DFT results

Crystal, Space group, Functional, Result
Li2LaScO4, I-4m2, r²SCAN, ρ 4.17 g/cm³; ΔE vs. competing phases 156 meV/atom
ClH5O2Si2, P21, r2SCAN+rVV10, ρ 1.61 g/cm³; ΔE vs. competing phases 114 meV/atom; crystal binding energy relative to isolated atoms 3.83 eV per atom